LaNiIn4 (Pmma, No. 51) / DFT (r2SCAN) / d_NN(Ni–In) 2.56 angstrom / d_NN(La–Ni) 3.22 angstrom
TaFeOsAl (F-43m, No. 216) / DFT (r2SCAN) / d_NN(Fe–Al) 2.62 angstrom / d_NN(Ta–Fe) 2.62 angstrom / d_NN(Ta–Os) 2.62 angstrom